DFT results

Sc4SbS2 (C2/m) / r²SCAN / K0 68 GPa
Nb2LiO5 (P-1) / r²SCAN / K0 115 GPa